{"formula": "Mo₄LaSb₁₂", "sg": "Im3̄", "xc": "DFT-r2SCAN", "net spin moment [μ_B/atom]": 0.53}
{"formula": "Pd₃Fe₉N₂", "sg": "P3̄m1", "xc": "DFT-r2SCAN", "ρ [g/cm³]": 8.54, "energy above the convex hull of competing phases [meV atom⁻¹]": 40, "E_coh per atom [eV atom⁻¹]": 4.65, "electronic density of states at the Fermi level N(EF) [per eV per atom]": 0.53}
{"formula": "Li₂B₃H₁₁", "sg": "Pmn2₁", "xc": "DFT-r2SCAN", "net spin moment [μ_B/atom]": 0.00}
{"formula": "C₂NF₃", "sg": "R3m", "case": "gap: G0W0", "xc": "the Bethe-Salpeter equation (on r2SCAN's bands)", "S1 exciton binding energy (BSE) [eV]": 5.936, "energy of the first bright exciton relative to the lowest singlet exciton [meV]": 1446, "E(first non-dark singlet) − E(S1) [meV]": 1446, "total oscillator strength per unit volume of the lowest-energy bright exciton [per nm³]": 0.80, "oscillator strength of the first bright exciton along its strongest polarization direction [per nm³]": 1.2, "ΔEST [meV]": 1522.7}